Calculated properties

Q: What does r2SCAN+rVV10 give for ordered Ba0.5Sr0.5Cu in P-6m2?
A: The CIELAB lightness L* is 81, the a* is 4, the b* is 15 and the C* value in CIELAB color space is 16.

Task: estimate the r2SCAN result for AuCa2NNi in P4/mmm.
Answer: CIELAB lightness L* 77, a* -3, b* 8 and C* value in CIELAB color space 8

Q: What does r2SCAN give for Rh6Ir2Pt in C2/m?
A: The CIELAB lightness L* is 92, the a* is -1, the b* is 3 and the C* value in CIELAB color space is 3.

Q: What does r2SCAN give for AuGeP2 in I-42d?
A: The CIELAB lightness L* is 64, the a* is 1, the b* is 1 and the C* value in CIELAB color space is 1.

Task: estimate the r2SCAN result for Gd2CCl in R-3m.
Answer: CIELAB lightness L* 55, a* 3, b* -6 and C* value in CIELAB color space 7

Task: estimate the r2SCAN result for fcc HNi.
Answer: CIELAB lightness L* 77, a* 2, b* 4 and C* value in CIELAB color space 5

Task: estimate the r2SCAN result for Ba3Mg4Zn4 in Immm.
Answer: CIELAB lightness L* 88, a* -4, b* 3 and C* value in CIELAB color space 5

Q: What does r2SCAN give for As3Rh4Sn in Imm2?
A: The CIELAB lightness L* is 76, the a* is 0.00, the b* is 5 and the C* value in CIELAB color space is 5.

Task: estimate the r2SCAN result for Ag7SrZn5 in Imm2.
Answer: CIELAB lightness L* 91, a* 0.00, b* 3 and C* value in CIELAB color space 3

Task: estimate the r2SCAN result for Ba2Pd2Zn in C2/c.
Answer: CIELAB lightness L* 74, a* 5, b* 4 and C* value in CIELAB color space 6

Q: What does r2SCAN give for Al4CN3Ti8 in P-3m1?
A: The CIELAB lightness L* is 74, the a* is -3, the b* is -3 and the C* value in CIELAB color space is 4.

Q: What does r2SCAN give for BaNiPdSn2 in I-4m2?
A: The CIELAB lightness L* is 74, the a* is -6, the b* is 2 and the C* value in CIELAB color space is 7.

Task: estimate the r2SCAN result for AuCd3Li8 in Cm.
Answer: CIELAB lightness L* 88, a* 5, b* 11 and C* value in CIELAB color space 13

Q: What does r2SCAN give for Al5CaCuPt in Imm2?
A: The CIELAB lightness L* is 82, the a* is -2, the b* is -2 and the C* value in CIELAB color space is 3.

Task: estimate the r2SCAN result for Hf2Pd9Zr in P4/mmm.
Answer: CIELAB lightness L* 82, a* -2, b* -4 and C* value in CIELAB color space 4

Q: What does r2SCAN give for La2ScPt3Al4 in P-4m2?
A: The CIELAB lightness L* is 78, the a* is 0.00, the b* is 7 and the C* value in CIELAB color space is 7.